Sr2NdBiO6 (P21/c) was studied in r2SCAN (remark: 4f moments left out), where its total magnetic moment per atom equals 0.00 μB/atom.
Within r2SCAN, lanthanum bismuth oxide (La3BiO7) (Cmcm, no. 63) is found to have a total magnetic moment per atom of 0.00 μB/atom.
Ti3O4 (P-1) was studied in r2SCAN+U, where its total magnetic moment per atom equals 0.00 μB/atom.
Within r2SCAN, ScTaMnFeSi2 (Pmc21, no. 26) is found to have a total magnetic moment per atom of 0.78 μB/atom.
Within r2SCAN+U, CrTi23O48 (P1) (remark: the magnetic order is undecided) is found to have a total magnetic moment per atom of 0.03 μB/atom.
Within r2SCAN, Zr8Ge8Sb2AsTe5 (Pmm2, no. 25) is found to have a total magnetic moment per atom of 0.00 μB/atom.
Within r2SCAN, RbCu(SH)2 (C2, no. 5) is found to have a total magnetic moment per atom of 0.00 μB/atom.
Ca3Y3Al2 (Im-3m) was studied in r2SCAN, where its total magnetic moment per atom equals 0.00 μB/atom.
Be2PoTe (Pna21, no. 33) was studied in r2SCAN, where its total magnetic moment per atom equals 0.00 μB/atom.
Within r2SCAN, hafnium metal (I-43d, no. 220) is found to have a total magnetic moment per atom of 0.00 μB/atom.
SrCa3Ni13 (R3m) was studied in r2SCAN, where its total magnetic moment per atom equals 0.31 μB/atom.
Within r2SCAN, the Zr-Tl compound ZrTl (Cmcm, no. 63) is found to have a total magnetic moment per atom of 0.00 μB/atom.